ThOs2Ge2 in No. 139 / r²SCAN / volume 18 Å³/atom
BaIn4Si3 in No. 123 / LDA / DOS near E_F (about ±0.2 eV) 0.468 states/eV per atom
InScAl2N4 in P-42m / GGA-PBEsol / C33 240.5 GPa / C44 90.74 GPa / polycrystalline Poisson's ratio ν (Hill average) 0.320 / polycrystalline P-wave velocity 7.603 km/s / polycrystalline transverse sound velocity 3.915 km/s / Debye temperature (elastic) 562.7 K
wurtzite CdSe in P63mc, +2.4% biaxial strain in the (0001) plane / PET-OMAD-S (machine-learned potential) / lowest optical phonon frequency at Γ (imaginary shown as negative) 33.81 cm-1
HfZrTi2S8 in No. 38 / GGA-PBE (remark: doubtful: the gap is so narrow that the bands may be inverted) / reciprocal of the direction-averaged inverse hole effective mass 0.253 mₑ
Ba2NiCrO6 in No. 123 / GGA-PBEsol / volume 12 Å³/atom
BaHf2W2S6 in No. 123 / PET-OMAD-S (machine-learned potential) / lowest optical phonon frequency at Γ (imaginary shown as negative) -75.60 cm-1
NiSi in No. 59 / PW91 / DOS near E_F (about ±0.2 eV) 0.275 states/eV per atom / average Fermi velocity 5.843 10⁵ m/s